{"compound": "clean Cu(100)", "system": "recoil ejection of Cu from the surface, θ_kick = 25° (outward normal = 0°), random open azimuth, outermost Cu held to the surface by 8 Cu-Cu bonds, 1.01 nm² lateral cell, 0 K", "method": "r2SCAN meta-GGA", "pre-kick average length of its Cu-Cu surface bonds [Å]": 2.50, "Bader charge on the kicked Cu atom before the kick [e]": -0.02, "mean Bader charge ⟨q_Cu⟩ of its bonding partners before the recoil [e]": 0.00}